Calculated properties

We ran r2SCAN on orthorhombic Ag₅CrF₈ (silver chromium fluoride) (No. 58) and found that its formation enthalpy is -1.72 eV/atom.